Calculations on wurtzite HgSe in P63mc with DFT-PBEsol yield a ΔE (vs. P63/mmc phase) of -105.5 meV atom⁻¹. With SCAN, we obtain for HgCaGe in #129 (remark: doubtful: it includes the strain energy of another functional's geometry) a ΔE (vs. P63/mmc phase) of 131.6 meV atom⁻¹.